Computed values

## ruthenium monosilicide in Pm-3m, pure shear stress on the (001) plane in the [100] direction
r2SCAN results
remark: past the first instability in r2SCAN
true shear stress (at 35% shear strain): 24.4 GPa